With r²SCAN, we obtain for Ca2Mn3O8 (C2/m) a mean distance from Ca to its 6 nearest neighbours of 2.339 Å.

Calculations on neutral Vac_C (site 2 of 3) in C3 Ge4 Si7 (R3m) (42-atom supercell, referenced to the pure elements) with PET-OMat-S (machine-learned potential) yield a formation energy of -1.0 eV.

Calculations on Si_P in CuAu-ordered In0.5Ga0.5P (1 of 16 replaced) with PBE+D3 (remark: doubtful: it includes the strain energy of another functional's geometry) yield a substitution energy of 1.7 eV.

With r²SCAN+rVV10, we obtain for neutral C_i in B4 C4 Lu1 Y1 (P4/m) (40-atom supercell) a density of states within about 0.4 eV of the Fermi level of 0.147 states/eV per atom.

Calculations on Au_Cd (site 3 of 3) in Cd3 Cu1 Th8 (P422) (1 of 6 replaced) with PBEsol yield a density of states within about 0.4 eV of the Fermi level of 1.222 states/eV per atom.

Calculations on As3 Cs8 I4 Mg4 Sb1 (P1) with LDA yield an energy of mixing from Cs2MgAsI and Cs2MgSbI in the Ima2 structure of -0.374 meV/atom.

With PBE+D3(BJ), we obtain for an isolated sheet of ordered W0.5Mo0.5Te2 (C2/m) (layer count 2) (remark: doubtful) a hole mass (harmonic mean over directions) of 4.978 m_e.

Calculations on a (110)-oriented B2 nickel monoaluminide surface (8.2 Å slab) with PBEsol yield a density of states within about 0.2 eV of the Fermi level of 0.510 states/eV per atom.